Simulation summary

With r2SCAN ΔSCF, we obtain for a Zn atom (neighbours O at 1.94, 2.00 and 2.13 Å; H at 1.54 Å; nearest metal Zn at 2.83 Å; 1.54 Å from the defect) at an O vacancy with one H 3.9 Å away (charge -1; as H on metal; the missing O was bonded to 2 Ga and 1 Zn; the metals nearest to the vacant site are Ga at 1.3 Å, Ga at 2.1 Å, In at 2.1 Å, Ga at 3.3 Å and Ga at 3.4 Å) in amorphous phase of In-Ga-Zn-O with 1:2:1 cation stoichiometry (remark: not checked against measurements; a learned potential made the glass; metals trap two of the electrons, and in HSE06 such forms are almost never as stable as charge +1; without the cell's charged background, about 0.2 eV higher per unit of positive charge) a Zn 2p binding energy relative to the average for zinc in the defect-free film of 0.28 eV.

With PBEsol on HSE06 geometries, we obtain for Be on Al's site next to Zn on Al's site in wurtzite AlN (space group P63mc) (charge -1, spin 1/2, about Cs symmetry, nucleus: Zn with 4 N at 1.96 to 2.24 Å, part of the defect, 2.24 Å from the atom with the most spin) a ⁶⁷Zn quadrupolar coupling constant C_Q of 46.2 MHz and a local spin population from Voronoi analysis of 0.061 electrons.

Calculations on the H(i)–Nb(Hf) complex in monoclinic HfO2 (charge +1, spin 1/2, about C1 symmetry, nucleus: H with 1 O at 0.98 Å and 1 Nb at 2.33 Å, part of the defect, 2.33 Å from the atom with the most spin) with HSE06 yield an eigenvalue of A(¹H) closest to zero of 10.2 MHz, a ¹H hyperfine parameter A_2 (principal values ordered by magnitude) of 11.2 MHz and a largest-magnitude principal value of the ¹H hyperfine tensor of 27.2 MHz.

With HSE06 on r2SCAN+rVV10 geometries, we obtain for rutile TiO2 with 4 Mg for Ti and 8 Sb for Ti in 12 formula units (lowest arrangement found, stress-free, space group P42/mnm) (remark: not checked against measurements) a calculated band gap of 3.2 eV.

With DD-PBE0 on HSE06 geometries, we obtain for Au on C's site in C (space group Fd-3m) (charge +1, spin 1, about C3v symmetry, nucleus: C with 3 C at 1.50 Å and 1 Au at 1.90 Å, 1.9 Å from the atom with the most spin) an isotropic HFCC for ¹³C of -3.18 MHz, a ¹³C anisotropic hyperfine parameter b (A∥ = a + 2b) of -1.29 MHz and a local spin population from Voronoi analysis of -0.003 electrons.

With PBEsol, we obtain for the C adatom on the (110) surface of intermetallic NiAl (space group Pm-3m) ((5 4 -1) stepped surface, unreconstructed, step direction [1-11], terrace width 10.5 Å, one C every 9.9 Å along the step, C at the step bonding to 1 edge Ni, 1 terrace Ni, 1 Ni at the step base and 1 Al at the step base) (remark: not checked against measurements; on a coarse k-mesh; may be a saddle) a relative energy ΔE with respect to the preferred site at the step of 0.29 eV.

Calculations on the aqueous conversion of [Ga(NO3)3(H2O)3] (octahedral, singlet, ligand bound by 3 O) to [Ga(NO3)3(H2O)2] (octahedral, singlet, ligand bound by 4 O) (balanced by liquid water; ligand, in any protonation state: nitrate) with LC-ωPBE-D3(BJ)/SMD//B3LYP-D4 with no outer waters (remark: not checked against measurements) yield a ΔG° at 25 °C of 3.5 kJ/mol.

With optB86b-vdW on r2SCAN geometries, we obtain for Bi diffusion via vacancies in NiSi (nickel silicide) (space group Pnma) (Si-substitutional, in a pair with V_Si, axes chosen so that c > a > b) (remark: the same calculation in r2SCAN missed its lab check) a diffusion activation energy at constant vacancy concentration of 0.80 eV.

With r2SCAN on HSE06 geometries, we obtain for the V(Zn)–Ag(Zn) complex in B4 ZnO (charge -2, spin 1/2, about Cs symmetry, nucleus: O with 4 Zn at 1.95 to 1.98 Å, 4.75 Å from the atom with the most spin, mean of 2 alike) a ¹⁷O C_Q of 0.51 MHz and a local spin population from Voronoi analysis of 0.009 electrons.

Calculations on Al(CH3)3 adsorbed on Al-terminated RuAl(100) precovered with 1.9 dmbd per nm² (1.61 nm² cell, dmbd: 2,3-dimethylbutadiene) with optB88-vdW//rev-vdW-DF2 (remark: the same calculation in rev-vdW-DF2 missed its lab check on clean surfaces; the clean surface's cell may differ in width) yield a shift in adsorption energy vs. the clean surface (positive if weaker) of 0.28 eV.

With RPBE on r2SCAN geometries, we obtain for Li diffusion via vacancies in ZrSi2 (zirconium silicide) (space group Cmcm) (on Si's site, paired with a Si vacancy, axes c < a < b, rich limits from the pure elements or spontaneous vacancy formation, competing phases ignored) (remark: the same calculation in r2SCAN missed its lab check; diffusion in real samples may be far faster) an activation energy of diffusion with equilibrium vacancies, Zr-rich of 1.27 eV and an activation energy of diffusion with equilibrium vacancies, Si-rich of 2.10 eV.

Calculations on the reaction H2* + F* → HF* + H* on Rh(111) precovered with 11.9 F per nm² (surface cell area 1.01 nm²) with r2SCAN+rVV10//rev-vdW-DF2 (remark: the same calculation in rev-vdW-DF2 missed its lab check on clean surfaces' barriers; an adsorbed state may be short-lived; the slab's lower magnetic state isn't used) yield an E_TS − E(separately adsorbed products) of 1.90 eV.

With r2SCAN ΔSCF on r2SCAN+rVV10 geometries, we obtain for a C atom (in C6H18HfN3; bonded to 3 H and N; one of 6 alike) of the adsorbed product of the step N-H* + Hf(NMe2)4 → N-Hf(NMe2)3* + HNMe2 on NH-terminated TiN(111) (1 ML of NH on the sites of the next N layer) (surface coverage 1.08 nm⁻²) (remark: not checked against measurements; an idealized termination; the product may have lower forms; the hole is probably overscreened in this small cell) a core-level C 1s binding-energy shift (relative to C bonded to 3 H and N in gaseous Hf(NMe2)4, a mean over 8 such atoms, after adding the adsorbate-free surface's work function) of -2.61 eV and a final-state (screening) part of the C 1s shift (relative to C bonded to 3 H and N in gaseous Hf(NMe2)4, a mean over 8 such atoms, after adding the adsorbate-free surface's work function) of -1.51 eV.

With r2SCAN on r2SCAN+rVV10 geometries, we obtain for a surface W atom (bonded to 10 W, and to C of the adsorbate; level with the adsorbate-free surface's top heavy atom) beside the adsorbed product of the step NMe2* → NMe* + CH3* (earlier: NMe2 is adsorbed alone) on clean W(110) surface (surface coverage 0.88 nm⁻²) (remark: the product may have lower forms) a Bader charge on W in the ground state of 0.28 e and a q_Bader(W) with the core hole (hole charge included) of -0.30 e.

With r2SCAN+rVV10, we obtain for one N2 molecule in amorphous MgAl2O4 (at one cell's lowest site, centred 2.42 Å from the nearest atom of the undisturbed glass, closest contact N to Al 1.97 Å, at rest) (remark: a learned potential made the glass; the gas is partly an ion, which semilocal DFT favours) a highest harmonic frequency from the guest-only partial Hessian of 2460 cm⁻¹, a 2nd highest harmonic normal-mode frequency of the gas species with the glass network fixed of 400 cm⁻¹, a 3rd highest harmonic eigenfrequency of the guest with the glass immobilised of 380 cm⁻¹, a harmonic vibrational frequency of the guest's 4th highest mode with the glass atoms frozen of 340 cm⁻¹, a harmonic vibrational frequency of the guest's 5th highest mode with the glass atoms frozen of 290 cm⁻¹ and a harmonic vibrational frequency of the guest's 6th highest mode with the glass atoms frozen of 220 cm⁻¹.

With HSE06 on r2SCAN+rVV10 geometries, we obtain for cation-codoped polar orthorhombic HfO2 containing Sc (12.5% of cation sites) and W (6.25% of cation sites) (unstressed, a single quasi-random Hf26Sc4W2O64 supercell, uniform P reversal in which polar and spacer layers trade places) (remark: another path to the same state is lower) a calculated band gap (at the transition state) of 4.2 eV.

With HISS, we obtain for an N vacancy with added 2 H near the interface of Si3N4 on Si(001) (3.7 Å into the amorphous Si3N4 from interface 1) (remark: one site in one model; one charge is only metastable; the passivant doesn't stay bonded at the defect; the same calculation in HSE06 missed its lab check) a thermodynamic charge-state transition energy (+1/0) from the top of the silicon valence band of 1.87 eV.

Calculations on an ordered monolayer of the carboxylic acid C12H24O3 (R-COOH → RCOO* + ½ H2, R = 11-hydroxyundecyl) on bare Ta(110) surface (Γ = 5.21 molecules nm⁻², 2/cell) with optB88-vdW on rev-vdW-DF2 geometries (remark: this kind of calculation missed its lab check; such changes were mostly too negative; noisy by about 0.05 eV; a carboxylate has bent over, and binds through its carbon too) yield a work function change upon coating of -0.67 eV.

With ωB97M-V//ωB97X-D3(BJ), we obtain for the gas-phase conversion of TiCl4 to TiBrCl3 via protonolysis by HBr with release of HCl (remark: this method missed its lab check on transition metals' reaction enthalpies) a molar reaction enthalpy Δ_rH at T = 298 K of 1.3 kJ/mol, a Gibbs free energy change for the reaction at 100 °C and 1 bar of -2.1 kJ/mol, a Gibbs free energy change for the reaction at 200 °C and 1 bar of -2.9 kJ/mol, a Gibbs free energy change for the reaction at 300 °C and 1 bar of -3.6 kJ/mol and a Gibbs free energy change for the reaction at 400 °C and 1 bar of -4.3 kJ/mol.

With ωB97M-V/SMD//B3LYP-D4, we obtain for the Si-Si bond-breaking attack of HF2⁻(aq) on the SiF3-SiH2SiH3 cluster model of silicon (plus 3 explicit H2O, etchant conc. 1 M, proceeding associatively) (remark: this method missed its lab check) a ΔG of the reactant complex vs. separated reactants (25 °C) of 16.7 kJ/mol, a ΔG(INT1, adduct) at 25 °C relative to separated reactants of -16.8 kJ/mol, a ΔG(TS2, Si–F formation + H transfer) vs. separated reactants at 25 °C of 2.0 kJ/mol, a ΔG of the second intermediate vs. separated reactants (adduct, 25 °C) of -12.7 kJ/mol, a Gibbs energy of the third transition state relative to the separated reactants (Si-Si breaks and H transfer, 25 °C) of 35.4 kJ/mol and a relative Gibbs energy of the post-reaction complex (25 °C, separated reactants as zero) of -155.1 kJ/mol.

With RPBE//rev-vdW-DF2, we obtain for the reaction Ir(chd)* → Ir(cyclo[CH2CHCHCHCHCH])* + H* on Ir(100) (chd: 1,3-cyclohexadiene) an intrinsic activation energy of the surface step, from the adsorbed reactant of 1.09 eV.

Calculations on an Al atom (in C4H10Al; bonded to 2 C, and to O of the surface) of reacted AlEt3 (split into C4H11AlO (with OH from the slab, with no bond to the surface) and C2H5 (on Si)) on (100) surface of Si0.5Ge0.5 with each dimer capped by OH at silicon and H at germanium, the groups alternating sides along the row (surface coverage 0.82 nm⁻²) with r2SCAN+rVV10 (remark: one random arrangement of the alloy; other products may be lower) yield an aluminum–carbon bond length of 1.95 Å, an Al–O bond length to the surface of 1.73 Å and a height along the surface normal, measured from the adsorbate-free slab's topmost heavy atom of 2.2 Å.

With r2SCAN ΔSCF on r2SCAN+rVV10 geometries, we obtain for a C atom (bonded to 2 H and 2 C; one of 2 alike) of intact adsorbed (1,3-cyclohexadiene)(methylcyclopentadienyl)iridium on clean Cu(111) surface (surface coverage 0.67 nm⁻²) (remark: not checked against measurements; partly dissociated, with a bond stretched by over 18%; a charge-transfer final state, so the main line may lie higher) a core-level C 1s binding-energy shift (relative to C bonded to 2 H and 2 C in gaseous Ir(MeCp)(chd), after adding the adsorbate-free surface's work function) of 0.09 eV and a final-state (screening) part of the C 1s shift (relative to C bonded to 2 H and 2 C in gaseous Ir(MeCp)(chd), after adding the adsorbate-free surface's work function) of -1.63 eV.

Calculations on substitutional Hf on the Si site 4.6 Å below the Si/Ti-terminated C54-TiSi2(131) surface (c > b > a cell setting) with BEEF-vdW on rescaled rev-vdW-DF2 geometries (remark: the same calculation in rev-vdW-DF2 missed its lab check on pure metals) yield a Hf_Si defect formation energy with chemical potentials from solid Hf and solid Si of 1.28 eV.

Calculations on a Ga atom (bonded to 4 O at 1.84 to 1.87 Å) in amorphous ternary oxide containing gallium and zinc in a mole ratio of 5 to 1 (non-defective cell, melt-quench realization 4) with LAK on r2SCAN geometries (remark: such values missed their lab check; a learned potential made the glass) yield a quadrupole interaction constant C_Q of the ⁷¹Ga nucleus of 14.7 MHz.

Calculations on Fe diffusion via vacancies in intermetallic OsAl (space group Pm-3m) (Os-site species + V_Os pair, chemical-potential range cut off by elemental precipitation or spontaneous vacancies, stability against other compounds not imposed) with optB86b-vdW on r2SCAN geometries (remark: the same calculation in r2SCAN missed its lab check; an upper bound; diffusion in real samples may be far faster) yield an activation energy of diffusion with equilibrium vacancies, Os-rich of 3.96 eV and an activation energy of diffusion with equilibrium vacancies, Al-rich of 3.22 eV.

With PBEsol, we obtain for Re diffusion along the Σ5 (310)[001] symmetric tilt grain boundary in bcc Mo (remark: the same calculation in r2SCAN missed its lab check) an excess energy of Re on a substitutional site over the most favorable Re configuration there of 0.00 eV and a ΔE of the Re interstitial or interstitialcy vs. the most stable Re configuration there of 1.83 eV.

Calculations on a Si dangling bond (backed by two Si and one Ge) with B in place of the Si near the interface of SiO2 on Si0.5Ge0.5(001) strained to Si (0.8 Å from interface 2 on the Si0.5Ge0.5 side) with r²SCAN (remark: one site in one model; shallow levels aren't counted) yield a stable charge state q at E_F = E_V (Si0.5Ge0.5) of 0.00 e and a stable charge state at the CBM of Si0.5Ge0.5 of -1 e.

Calculations on a freestanding 2.94 nm (110) film of MoSi2 (molybdenum silicide) (space group I4/mmm) (13 atomic layers thick, top surface covered by an ordered hydrogen overlayer at 5.6 atoms nm⁻², T = 300 K, current ∥ [1-1-1]) with RPBE on rescaled r2SCAN geometries (remark: not checked against measurements) yield a G_ball/W of 8.11 G₀/nm, a ballistic electrical conductance divided by cross-section area of 0.212 ×10¹⁵ S/m², a ballistic conductance per area normalized to the bulk value of 1.46, a conductivity relative to bulk at the same constant relaxation time of 1.00 and a G_bal/G_bal,clean along the same crystal direction of 0.953.

Calculations on ZnTe (F-43m) with Cl on 6.25% of the Te sites (1.1×10²¹ cm⁻³) (periodic array of neutral dopants, at the undoped r2SCAN+rVV10 lattice, no spin-orbit coupling) with LAK on r2SCAN geometries (remark: the same calculation in HSE06 missed its lab check) yield a calculated bandgap shift upon doping, measured between the host-like band edges of -0.300 eV.

With PBEsol, we obtain for random substitution of silicon by copper in NiSi2 (nickel silicide) (space group Fm-3m) (9% of Si sites, equivalent to 5.8 per 100 total lattice sites) a closest Cu···Cu contact of 2.63 Å, a d_min(Cu–Ni) of 2.38 Å, a d_min(Cu–Si) of 2.47 Å, a closest Ni···Ni contact of 3.55 Å, a d_min(Ni–Si) of 2.22 Å and a closest Si···Si contact of 2.59 Å.

With optB88-vdW//rev-vdW-DF2, we obtain for the reaction SiH4* → SiH3* + H* on Si-terminated MnP-type RhSi(011) (axes b < a < c) precovered with 15.2 Si per nm² (1.58 nm² cell) (remark: the same calculation in rev-vdW-DF2 missed its lab check on clean surfaces' barriers; it binds differently on the clean surface) an E_TS(covered) − E_TS(clean), both relative to the gas phase of 0.74 eV.